Simulation summary

We ran CHGNet 0.3.0 (machine-learned potential) on trigonal HgCdSTe(11-20) [P3m1] (film 6.6 angstroms in thickness) and found that its surface energy σ is 0.06 J/m².